First-principles data

| crystal | symmetry | case | functional | remark | result |
|---|---|---|---|---|---|
| AlGa₂In₃P₆ | P3m1 | - | r2SCAN meta-GGA | - | a-axis lattice constant 4.018 Å; c-axis length 19.74 Å |
| HfPtSe4 | C2/m | sheet, 1 layer | DFT-LDA | - | IP 5.5 eV |
| BrCuTe | Fddd | atomically thin sheet, 1 monolayer | PBE+D3(BJ) | - | hole conductivity effective mass (directional harmonic mean) 3.894 m_e |
| 3R-S₂W | - | atomically thin sheet, 4 monolayers | optB88-vdW | doubtful | electron affinity 4.1 eV |